Simulation summary

Q: What does EAM (force field) give for ZrTiNi4 in Cmmm (remark: doubtful: it relaxed to a cell whose proportions differ from the given one's by over 8%)?
A: The energy of mixing from TiNi2 and ZrNi2 in the I4/mmm structure is -25.52 meV/atom.

Q: What does PBEsol give for a Mg-on-Pt substitution in L11 PtCu (1 out of 16)?
A: The density of states within about 0.4 eV of the Fermi level is 0.513 states/eV per atom.

Task: estimate the r2SCAN result for a sheet of Sn2S3Se in Cm (1 layer).
Answer: hole mass (harmonic mean over directions) 0.472 m_e

Q: What does HSE06 give for a KPtO6I(11-20) slab in P312 (10.4 Å thick film)?
A: The electron affinity is 4.98 eV.

Task: estimate the r²SCAN+rVV10+SOC result for a Rh5CuAl6(001) slab in Immm (12.8 Å thick film).
Answer: work function 4.86 eV

Task: estimate the PBEsol result for a chromium disilicide(010) slab in Fddd (9.5 Å thick film).
Answer: work function 4.82 eV
Experiment gives CrSi2 (P6222) a work function of 3.9 eV (approximate mid-value of reported values).

Q: What does vdW-DF3-opt1 give for a Pt-on-Ti substitution in ramsdellite titanium dioxide in Pnma (1 out of 8)?
A: The substitution energy is 8.16 eV.

Q: What does r2SCAN give for Co2CdSi in Cmmm?
A: The volume is 12.3 Å³/atom.

Q: What does rMS-RPBEl give for a neutral vacancy on the Ga sublattice in Mg3PdGa2Al3 in P31m (supercell size: 27 atoms, reference: pure elements) (remark: doubtful: it includes the strain energy of another functional's geometry)?
A: The defect formation energy is 1.21 eV.

Q: What does PET-OMat-S (machine-learned potential) give for a Sc3NiZn2(010) slab in Cmmm (13.7 Å thick film)?
A: The surface energy is 1.21 J/m2.

Q: What does PBEsol give for a Pd2Zn5(100) slab in P4/mbm (4.4 Å thick film)?
A: The calculated band gap is 0.00 eV.

Task: estimate the r²SCAN+SOC result for a neutral Y antisite on the Zn site in Y4AgZn in P4/mmm (24 atoms per supercell).
Answer: density of states within about 0.4 eV of the Fermi level 1.172 states/eV per atom

Task: estimate the LDA result for HfIrRhSn in I-4m2 (remark: doubtful: the average over energy may be far from the value at the Fermi level itself, and can even change the other way).
Answer: density of states within about 0.4 eV of the Fermi level 0.473 states/eV per atom

Task: estimate the PBEsol result for a neutral vacancy on the Mn sublattice (site 1 of 2) in YMn2Si in R3m (32 atoms per supercell).
Answer: density of states within about 0.4 eV of the Fermi level 0.847 states/eV per atom

Task: estimate the LDA (VWN) result for CrCoNiPt in Pmmm (remark: doubtful).
Answer: density of states within about 0.4 eV of the Fermi level 1.265 states/eV per atom, spin polarisation near the Fermi level 65.91 % and largest spin moment on one atom 1.981 μB

Q: What does PBEsol+D3(BJ) give for an Al2BP2As(11-20) slab in P3m1 (7.4 Å thick film)?
A: The electron affinity is 4.35 eV.

Q: What does r2SCAN give for a Mg2PtPd3(010) slab in Cmmm (18.2 Å thick film)?
A: The surface energy is 1.44 J/m2.

Task: estimate the vdW-DF-C09 result for Ag2Au2GeSb3 in P4/mmm.
Answer: density of states within about 0.4 eV of the Fermi level 0.478 states/eV per atom

Task: estimate the PBEsol result for a Ti3PdAl2(100) slab in Cmmm (5.7 Å thick film).
Answer: work function 3.99 eV

Task: estimate the N12 result for a (010)-oriented slab of Ni2SnSb (around 10 Å in thickness, indices relative to the ordered structure's axes, outermost Sn exchanged for Au).
Answer: work function 4.44 eV

Q: What does HSE06 give for FeRu5Sn6 in C2/m (remark: doubtful: it includes the strain energy of another functional's geometry)?
A: The energy of formation is -0.18 eV/atom.

Q: What does PET-MAD-S 1.6 (machine-learned potential) give for Sc3Sb2Te in C2/m?
A: The energy of formation is -1.23 eV/atom.

Task: estimate the r²SCAN+SOC result for a (10-10) slab of potassium hexachloroniobate(IV) in P-3m1 (11.9 Å thick film).
Answer: work function 3.67 eV

Q: What does OFR2 give for AuAgIn in I4mm?
A: The density of states within about 0.2 eV of the Fermi level is 0.267 states/eV per atom.

Task: estimate the PBEsol result for the (100) surface of PtAu in Cmmm (5.6 Å film).
Answer: surface energy 2.10 J/m2

Q: What does r2SCAN give for a P-on-Se substitution in a sheet of HfPtS3Se (25% P substitution) (remark: doubtful)?
A: The electron affinity is 5.49 eV.

Task: estimate the TASK result for a Mg2Pb2SnS5(11-20) slab in R-3m (5.9 Å thick film).
Answer: ionization energy 3.93 eV

Task: estimate the TASK result for a (001) slab of marrite (AgPbAsS3) (7.3 Å thick film).
Answer: electron affinity 2.93 eV

Task: estimate the r2SCAN result for a neutral vacancy on the Pt sublattice in YPt2Al3 in P-3m1 (54 atoms per supercell).
Answer: mean outward shift of the defect site's first shell of neighbours -0.040 Å and largest shift of a host atom 0.043 Å

Q: What does r²SCAN+SOC give for an In-on-vanadium substitution in A15 V3Sn (1 out of 24)?
A: The density of states within about 0.4 eV of the Fermi level is 0.984 states/eV per atom.

Task: estimate the vdW-DF3-opt2 result for a Sc3Co2Si4(010) slab in C2/m (7.8 Å thick film) (remark: doubtful: it includes the strain energy of another functional's geometry).
Answer: surface energy 2.12 J/m2

Q: What does HSE06 give for the (010) surface of SrLaAuSTe2 in Cmcm (7.2 Å film)?
A: The mean distance to the nearest neighbour is 2.718 Å, the distance between the film's outermost nuclei is 4.881 Å and the shortest distance between two atoms is 2.628 Å.